First-principles data

crystal	system	functional	remark	result
the gas-phase reaction GeEt2 → GeHEt + C2H4	-	PBE0-D3(BJ)	not checked against measurements; the saddle lies below the separated products	H_TS − H_reactants at 298 K, single step 63.7 kJ/mol; single-step entropy of the transition state relative to the reactants at 298 K and 1 bar -13 J/(mol K)
the gas-phase reaction MoCl4(NCMe)2 + H2 → MoHCl3(NCMe)2 + HCl	NCMe: acetonitrile	PBE0-D3(BJ)	not checked against measurements; oxidative addition wasn't searched	one-step enthalpic barrier at 298 K, measured from the isolated reactants 125.9 kJ/mol; activation entropy at 298 K and 1 bar for a single step, relative to separated reactants -115 J/(mol K)
gas-phase reaction SiMe3(NMe2) + H2O → SiMe3(OH) + HNMe2	-	ωB97M-V//PBE0-D3(BJ)	not checked against measurements; the barrier from the reactants' complex may be much higher	one-step enthalpic barrier at 298 K, measured from the isolated reactants 79.3 kJ/mol; ΔG‡ (298 K, 1 bar), one step, relative to separated reactants 127 kJ/mol; ΔG‡ (500 K, 1 bar), one step, relative to separated reactants 160 kJ/mol; ΔG‡ (700 K, 1 bar), one step, relative to separated reactants 193 kJ/mol
gas-phase reaction Ti(N(CH3)2)4 → TiH(N(CH3)2)3 + CH3NCH2	-	CCSD(T)//PBE0-D3(BJ)	the same calculation in ωB97M-V missed its lab check on main-group barriers	transition-state enthalpy relative to reactants at 298 K, one step 194.8 kJ/mol
gas-phase oxidative addition Rh(C2H4)2(acac) + SiH4 → RhH(C2H4)2(SiH3)(acac)	acac: acetylacetonate	PBE0-D3(BJ)//ωB97X-D3(BJ)	the same calculation in ωB97M-V missed its lab check on activation energies	Δ‡H at 298 K (singlet PES, referenced to separated reactants) 18.7 kJ/mol
gas-phase silylation Ir(EtCp)(chd) + SiH4 → Ir(SiH3)(chd) + EtCpH	EtCpH: 1-ethylcyclopentadiene, chd: 1,3-cyclohexadiene	PW6B95-D3(BJ)//ωB97X-D3(BJ)	not checked against measurements; the saddle lies below the separated products; part of the path wasn't followed, so the barrier may be higher	Δ‡H at 298 K (singlet PES, referenced to separated reactants) 108.2 kJ/mol
the gas-phase reaction IrCl(CO)2 + NH3 → Ir(NH2)(CO)2 + HCl	-	PBE0-D3(BJ)	not checked against measurements; the saddle lies below the separated products; a lower saddle may have been missed; the barrier from the reactants' complex may be much higher	one-step enthalpic barrier at 298 K, measured from the isolated reactants 43.9 kJ/mol; activation entropy at 298 K and 1 bar for a single step, relative to separated reactants -148 J/(mol K)
gas-phase ligand exchange between SiH2I2 and AlCl3 to form SiHClI2 and AlHCl2	-	PBE0-D3(BJ)//ωB97X-D3(BJ)	not checked against measurements; the saddle lies below the separated products	Δ‡H at 298 K (singlet PES, referenced to separated reactants) 48.2 kJ/mol
bimolecular gas-phase addition step CH4 + MoO2Br2 → Mo(CH3O)(OH)Br2	-	r2SCAN-D4//ωB97X-D3(BJ)	not checked against measurements	Δ‡H at 298 K (singlet PES, referenced to separated reactants) 317.8 kJ/mol
gas-phase reaction Se(NEtMe)2 + H2O → Se(NEtMe)(OH) + HNEtMe	-	ωB97M(2)//PBE0-D3(BJ)	not checked against measurements; the barrier from the reactants' complex may be much higher	one-step enthalpic barrier at 298 K, measured from the isolated reactants 122.8 kJ/mol
the gas-phase reaction Al(N(CH3)2)2(iPr-amd) → Al(CH3CH(CH2)NC(CH3)NCH(CH3)CH3)(N(CH3)2) + HN(CH3)2	iPr-amd: N,N'-diisopropylacetamidinate	CCSD(T)//PBE0-D3(BJ)	the same calculation in ωB97M-V missed its lab check on main-group barriers	transition-state enthalpy relative to reactants at 298 K, one step 215.7 kJ/mol
gas-phase reaction SiMe2(NMe2)2 + H2O → SiMe2(NMe2)(OH) + HNMe2	-	CCSD(T)//PBE0-D3(BJ)	not checked against measurements; the barrier from the reactants' complex may be much higher	one-step enthalpic barrier at 298 K, measured from the isolated reactants 86.0 kJ/mol
gas-phase reaction HN(CH3)2 + SiH(NH2)3 → H2 + Si(NH2)3(N(CH3)2)	second reactant: a molecular model of a hydride on nitride; surface modeled: silicon nitride	PBE0-D3(BJ)//ωB97X-D3(BJ)	not checked against measurements	Δ‡H at 298 K (singlet PES, referenced to separated reactants) 95.4 kJ/mol
gas-phase reaction SiH3(NEt2) + HF → SiH3F + HNEt2	-	r2SCAN-D4//PBE0-D3(BJ)	not checked against measurements; the barrier from the reactants' complex may be much higher	one-step enthalpic barrier at 298 K, measured from the isolated reactants -6.0 kJ/mol
the gas-phase reaction Sb(NEtMe)3 + H2O → Sb(NEtMe)2(OH) + HNEtMe	-	PBE0-D3(BJ)	not checked against measurements; the barrier from the reactants' complex may be much higher	one-step enthalpic barrier at 298 K, measured from the isolated reactants 16.6 kJ/mol; activation entropy at 298 K and 1 bar for a single step, relative to separated reactants -157 J/(mol K)
gas-phase reaction TeEt2 + H2O → TeEt(OH) + C2H6	-	ωB97M-V//PBE0-D3(BJ)	not checked against measurements; the barrier from the reactants' complex may be much higher	one-step enthalpic barrier at 298 K, measured from the isolated reactants 262.1 kJ/mol; ΔG‡ (298 K, 1 bar), one step, relative to separated reactants 306 kJ/mol; ΔG‡ (500 K, 1 bar), one step, relative to separated reactants 335 kJ/mol; ΔG‡ (700 K, 1 bar), one step, relative to separated reactants 364 kJ/mol
gas-phase reaction SiH3(SH) → SiH2 + H2S	-	ωB97M(2)//PBE0-D3(BJ)	not checked against measurements; the saddle lies below the separated products	H_TS − H_reactants at 298 K, single step 269.5 kJ/mol
gas-phase ligand exchange between PtCl2(CO)2 and AlI3 to form PtClI(CO)2 and AlClI2	-	ωB97M-V//ωB97X-D3(BJ)	not checked against measurements; the saddle lies below the separated products	Δ‡H at 298 K (singlet PES, referenced to separated reactants) -68.9 kJ/mol
gas-phase reaction BH2N(C(CH3)(NCH3))(CH3) → CH3NC(CH3)NCH2 + BH3	-	optB88-vdW//PBE0-D3(BJ)	the same calculation in ωB97M-V missed its lab check on main-group barriers; the saddle lies below the separated products	transition-state enthalpy relative to reactants at 298 K, one step 122.0 kJ/mol
gas-phase reaction InEt3 + NH3 → InEt2(NH2) + C2H6	-	PBE0-D3(BJ)	not checked against measurements; the barrier from the reactants' complex may be much higher	one-step enthalpic barrier at 298 K, measured from the isolated reactants 52.2 kJ/mol; activation entropy at 298 K and 1 bar for a single step, relative to separated reactants -157 J/(mol K)
gas-phase reaction Al(CH3CH(CH2)CH3)2(CH3) → Al(CH3CH(CH2)CH3)(CH3)2 + CH3CHCH2	-	ωB97M(2)//PBE0-D3(BJ)	the same calculation in ωB97M-V missed its lab check on main-group barriers	transition-state enthalpy relative to reactants at 298 K, one step 154.7 kJ/mol
the gas-phase reaction Hf(CH3)2Cp2 + cyclo[NHSiH2NHSiH2] → Hf(NHSiH2NHSiH2CH3)(CH3)Cp2	second reactant: a molecular model of a silazane ring of two Si; surface modeled: silicon nitride	PW6B95-D3(BJ)//ωB97X-D3(BJ)	not checked against measurements; a structure keeps a stray imaginary mode	Δ‡H at 298 K (singlet PES, referenced to separated reactants) 33.5 kJ/mol
the gas-phase reaction Hf(NMe2)3(OiPr) → Hf(NMe2)3(OH) + propene	-	r2SCAN-D4//PBE0-D3(BJ)	not checked against measurements	H_TS − H_reactants at 298 K, single step 247.9 kJ/mol
the gas-phase abstraction Ni(acac)2 + Cl → Ni(CH3C(O)CHC(CH2)O)(acac) + HCl	acac: acetylacetonate	PW6B95-D3(BJ)//ωB97X-D3(BJ)	the same calculation in ωB97M-V missed its lab check on activation energies; a ground state's spin is unsure	Δ‡H at 298 K (quartet path, vs. separated reactants) -28.1 kJ/mol
gas-phase reaction Ta(NtBu)(NEt2)3 + SiH4 → Ta(NtBu)H(NEt2)2 + SiH3(NEt2)	-	r2SCAN-D4//ωB97M-V	not checked against measurements	one-step enthalpic barrier at 298 K, measured from the isolated reactants 54.8 kJ/mol
the gas-phase reaction BH2(OtBu) → BH2(OH) + Me2C=CH2	-	PBE0-D3(BJ)	not checked against measurements	H_TS − H_reactants at 298 K, single step 219.3 kJ/mol; single-step entropy of the transition state relative to the reactants at 298 K and 1 bar 21 J/(mol K)
the gas-phase ligand exchange TiF4 + SiCl4 → TiClF3 + SiCl3F	-	PBE0-D3(BJ)//ωB97X-D3(BJ)	not checked against measurements	Δ‡H at 298 K (singlet PES, referenced to separated reactants) 78.5 kJ/mol
gas-phase reaction PH2(vinyl) → PH + C2H4	-	CCSD(T)//PBE0-D3(BJ)	not checked against measurements; the products need a change of spin	H_TS − H_reactants at 298 K, single step 203.7 kJ/mol
gas-phase reaction TiBr4 + H2 → TiHBr3 + HBr	-	CCSD(T)//PBE0-D3(BJ)	not checked against measurements	one-step enthalpic barrier at 298 K, measured from the isolated reactants 176.6 kJ/mol
gas-phase reaction MoO2Br2 + Si(OH)(NH2)3 → MoO2(OSi(NH2)3)Br + HBr	second reactant: a molecular model of a silanol on nitride; surface modeled: silicon nitride	PBE0-D3(BJ)//ωB97X-D3(BJ)	not checked against measurements; the saddle lies below the separated products; another of the model's groups binds in the highest saddle, which may lie too low	Δ‡H at 298 K (singlet PES, referenced to separated reactants) -12.8 kJ/mol
gas-phase reaction AlH3(NEtMe2) + HF → AlH2F(NEtMe2) + H2	-	CCSD(T)//PBE0-D3(BJ)	not checked against measurements; the reactants first form a complex; the barrier from the reactants' complex may be much higher	one-step enthalpic barrier at 298 K, measured from the isolated reactants 4.9 kJ/mol
the gas-phase ligand exchange GeCl4 + SiH3N(CH3)2 → GeCl3N(CH3)2 + SiH3Cl	-	r2SCAN-D4//ωB97X-D3(BJ)	not checked against measurements; part of the path wasn't followed, so the barrier may be higher	Δ‡H at 298 K (singlet PES, referenced to separated reactants) 51.6 kJ/mol